formula  space group  method  result
orthorhombic Sr2MgCu  Amm2  r2SCAN  hyperbolic bandwidth 0.00 eV; mean interband ε″ (800–2500 nm) 34
tetragonal Mn2RuZnN  P4/mmm  r2SCAN  magnetic moment 0.00 μB/atom